Computed values

* a-InGaZnO4 at a low density of 5.53 g/cm³, In atom (bonded to 5 O; 3.77 Å from the defect) at interstitial H (charge -1; as a hydroxyl; nearest metals Ga at 2.4 Å, In at 2.6 Å, In at 2.8 Å, Ga at 2.8 Å and In at 2.8 Å): HSE06 on r²SCAN geometries (remark: such values missed their lab check, which had only other elements; a learned potential made the glass; the structure isn't a minimum in HSE06; metals trap two of the electrons, and in HSE06 such forms are almost never as stable as charge +1; includes a lasting rearrangement of the glass) ¹¹⁵In quadrupolar coupling constant C_Q -313 MHz